At the r²SCAN on HSE06 geometries level, a Pt atom occupying a Si lattice site (Pt_Si) in beta-silicon nitride in P6_3/m, no. 176 (charge +1, spin 1/2, about Cs symmetry, nucleus: N with 2 Si at 1.74 Å and 1 Pt at 1.84 Å, 1.84 Å from the atom with the most spin) (remark: in a test radical the isotropic part was over 25% off the all-electron value) shows an isotropic ¹⁴N hfcc of 13.0 MHz and a ¹⁴N anisotropic hyperfine constant b (A∥ = a + 2b) of 7.54 MHz.